Simulation summary

1. bilayer of GaSe-type Ga2SSe (S-Ga-Ga-Se from the bottom) on GaS in AbbA CaaC stacking, sites lettered from the bottom, anions in capitals, strained to a common lattice: optB86b-vdW (remark: not checked against measurements; sensitive to the choice of valence shells) total energy relative to the AbbA BccB-stacked bilayer 0.24 meV per unit cell, perpendicular distance between facing atomic planes of neighbouring layers 3.112 angstrom